DFT results

harmonic transition-state theory on RPBE//rev-vdW-DF2 gives the bond scission of adsorbed HCOO that gives HCO* and O* on ruthenium (10-15) (remark: a much lower path may exist) a decadic logarithm of the forward rate coefficient in s⁻¹ at 200 °C of -4.6, a decadic logarithm of the forward rate coefficient in s⁻¹ at 300 °C of -1.6, a decadic logarithm of the forward rate coefficient in s⁻¹ at 400 °C of 0.4 and a log10 of the reverse rate coefficient in s⁻¹ per surface site at 300 °C, for unit coverages of the reacting species of 0.2.

harmonic transition-state theory on RPBE//rev-vdW-DF2 gives Mo(CH3C(CH2)(CH3)N)* → Mo* + CH3C(CH2)(CH3)N* on Mo(111) a decadic logarithm of the forward rate coefficient in s⁻¹ at 200 °C of 4.1, a decadic logarithm of the forward rate coefficient in s⁻¹ at 300 °C of 5.7, a decadic logarithm of the forward rate coefficient in s⁻¹ at 400 °C of 6.8 and a log10 of the reverse rate coefficient in s⁻¹ per surface site at 300 °C, for unit coverages of the reacting species of 8.8.

harmonic transition-state theory on optB88-vdW//rev-vdW-DF2 predicts that the bond scission of adsorbed CCHCHCHCCHCH2CO that gives CCHCHCHCCCH2CO* and H* on rhodium (211) (remark: the same calculation in rev-vdW-DF2 missed its lab check on barriers) has a decadic logarithm of the forward rate coefficient in s⁻¹ at 200 °C of 7.9, a decadic logarithm of the forward rate coefficient in s⁻¹ at 300 °C of 8.9, a decadic logarithm of the forward rate coefficient in s⁻¹ at 400 °C of 9.6 and a log10 of the reverse rate coefficient in s⁻¹ per surface site at 300 °C, for unit coverages of the reacting species of 7.2.

harmonic transition-state theory on RPBE//rev-vdW-DF2 gives MoO(OH)_ads → MoO2_ads + H_ads on silicon-terminated Mo5Si3(110) a decadic logarithm of the forward rate coefficient in s⁻¹ at 200 °C of 1.8, a decadic logarithm of the forward rate coefficient in s⁻¹ at 300 °C of 3.7, a decadic logarithm of the forward rate coefficient in s⁻¹ at 400 °C of 5.0 and a log10 of the reverse rate coefficient in s⁻¹ per surface site at 300 °C, for unit coverages of the reacting species of 0.9.

harmonic transition-state theory on optB88-vdW//rev-vdW-DF2 gives SiCl2I2* dissociation to SiCl2I* + I* over the Ru/Si-terminated CsCl-type RuSi(110) slab (remark: the same calculation in rev-vdW-DF2 missed its lab check on barriers; it probably has a faster way to split) a decadic logarithm of the forward rate coefficient in s⁻¹ at 200 °C of 12.2, a decadic logarithm of the forward rate coefficient in s⁻¹ at 300 °C of 12.4, a decadic logarithm of the forward rate coefficient in s⁻¹ at 400 °C of 12.5, a log10 of the reverse rate coefficient in s⁻¹ per surface site at 300 °C, for unit coverages of the reacting species of -3.0 and a log10 of the reaction probability per gas-surface collision at 300 °C of 0.0.

harmonic transition-state theory on optB88-vdW//rev-vdW-DF2 gives the reaction Ir(cyclo[CCH2CH2CHCHCH2CH2CH])* → Ir* + cyclo[CCH2CH2CHCHCH2CH2CH]* on Ir(111) precovered with 3.9 C per nm² (1.03 nm² cell) (remark: the same calculation in rev-vdW-DF2 missed its lab check on clean surfaces' barriers; the layer rearranges into a higher form than its reference, and a lower one may exist; the search may have missed a lower arrangement of the layer; a lower path may have been missed; DFT didn't follow the whole path) a decadic logarithm of the forward rate coefficient in s⁻¹ at 200 °C of -10.5, a decadic logarithm of the forward rate coefficient in s⁻¹ at 300 °C of -6.5, a decadic logarithm of the forward rate coefficient in s⁻¹ at 400 °C of -3.6 and a log10 of the reverse rate coefficient in s⁻¹ per surface site at 300 °C, for unit coverages of the reacting species of 7.8.

harmonic transition-state theory on RPBE//rev-vdW-DF2 gives the reaction AlH* → Al* + H* on Al-terminated θ-CuAl2(001) a decadic logarithm of the forward rate coefficient in s⁻¹ at 200 °C of 9.4, a decadic logarithm of the forward rate coefficient in s⁻¹ at 300 °C of 10.1, a decadic logarithm of the forward rate coefficient in s⁻¹ at 400 °C of 10.6 and a log10 of the reverse rate coefficient in s⁻¹ per surface site at 300 °C, for unit coverages of the reacting species of 9.5.

harmonic transition-state theory on rev-vdW-DF2 predicts that the Cu(111) surface reaction cyclo[CH2CH2CH2CHCHCH]* → 1,3-cyclohexadiene* + H* (chd: 1,3-cyclohexadiene) (remark: this method missed its lab check on barriers) has a decadic logarithm of the forward rate coefficient in s⁻¹ at 200 °C of 5.7, a decadic logarithm of the forward rate coefficient in s⁻¹ at 300 °C of 7.1, a decadic logarithm of the forward rate coefficient in s⁻¹ at 400 °C of 8.0 and a log10 of the reverse rate coefficient in s⁻¹ per surface site at 300 °C, for unit coverages of the reacting species of 7.8.

harmonic transition-state theory on rev-vdW-DF2 predicts that the reaction Ta(N(CH3)2)2* → Ta(N(CH3)2)* + N(CH3)2* on N-terminated ε-TaN(10-11) (remark: this method missed its lab check on barriers) has a decadic logarithm of the forward rate coefficient in s⁻¹ at 200 °C of 3.6, a decadic logarithm of the forward rate coefficient in s⁻¹ at 300 °C of 5.2, a decadic logarithm of the forward rate coefficient in s⁻¹ at 400 °C of 6.3 and a log10 of the reverse rate coefficient in s⁻¹ per surface site at 300 °C, for unit coverages of the reacting species of 5.7.

harmonic transition-state theory on rev-vdW-DF2 predicts that the surface reaction PH2_ads → PH_ads + H_ads on IrAl(110), Al/Ir termination (remark: this method missed its lab check on barriers; the saddle is mainly another motion than the bond's breaking) has a decadic logarithm of the forward rate coefficient in s⁻¹ at 200 °C of 6.3, a decadic logarithm of the forward rate coefficient in s⁻¹ at 300 °C of 7.6, a decadic logarithm of the forward rate coefficient in s⁻¹ at 400 °C of 8.5 and a log10 of the reverse rate coefficient in s⁻¹ per surface site at 300 °C, for unit coverages of the reacting species of 5.4.

harmonic transition-state theory on optB88-vdW//rev-vdW-DF2 gives the reaction CH3N(CH3)CHCHN(CH3)CH3* → CH3N(CH2)CHCHN(CH3)CH3* + H* on Ni-terminated δ-Ni2Si(100) (axes b < a < c) (remark: the same calculation in rev-vdW-DF2 missed its lab check on barriers) a decadic logarithm of the forward rate coefficient in s⁻¹ at 200 °C of 5.9, a decadic logarithm of the forward rate coefficient in s⁻¹ at 300 °C of 7.3, a decadic logarithm of the forward rate coefficient in s⁻¹ at 400 °C of 8.2, a log10 of the reverse rate coefficient in s⁻¹ per surface site at 300 °C, for unit coverages of the reacting species of 7.2 and a log10 of the reaction probability per gas-surface collision at 300 °C of 0.0.

harmonic transition-state theory on r2SCAN+rVV10//rev-vdW-DF2 gives the reaction cyclo[CH(SiH)CHCHCHCH]* → cyclo[CH(Si)CHCHCHCH]* + H* on Sc/Si-terminated ScSi(010) (axes c < a < b) (remark: the same calculation in rev-vdW-DF2 missed its lab check on barriers; the program warned about an electronic state) a decadic logarithm of the forward rate coefficient in s⁻¹ at 200 °C of 8.7, a decadic logarithm of the forward rate coefficient in s⁻¹ at 300 °C of 9.6 and a decadic logarithm of the forward rate coefficient in s⁻¹ at 400 °C of 10.2.